At the rev-vdW-DF2 level, Ge2SbGaTe5 (space group P3m1, trigonal) ((0001) biaxial strain, ε = -0.8%) shows a lattice strain Δd/d_0 of the (0001) planes of 0.897 %. According to PBEsol, corundum-type In2O3 (space group R-3c) (+2% biaxial strain in the (0001) plane) has a lattice strain Δd/d_0 of the (0001) planes of -2.098 %. At the PBEsol level, TaMnB4 (space group R3m) (-2% biaxial strain in the (0001) plane) shows a lattice strain Δd/d_0 of the (0001) planes of 1.082 %. According to PBEsol, LaPt5 (space group P6/mmm, hexagonal) ((0001) biaxial strain, ε = -1.5%) has a lattice strain Δd/d_0 of the (0001) planes of 1.041 %. At the PBE level, Li16Nb2N8O (space group R-3, rhombohedral) ((0001) biaxial strain, ε = +0.8%) shows a lattice strain Δd/d_0 of the (0001) planes of -0.639 %. According to PBE+D3(BJ), MoSeTe (space group R3m) (-1% biaxial strain in the (0001) plane) has a lattice strain Δd/d_0 of the (0001) planes of 0.677 %. According to PBE+D3(BJ), selenium (space group P3121, trigonal) ((0001) biaxial strain, ε = -0.75%) has a lattice strain Δd/d_0 of the (0001) planes of 0.414 %. At the PBE level, ordered HgS0.5Se0.5 (space group P3m1, trigonal) ((0001) biaxial strain, ε = -2.25%) shows a lattice strain Δd/d_0 of the (0001) planes of 1.904 %.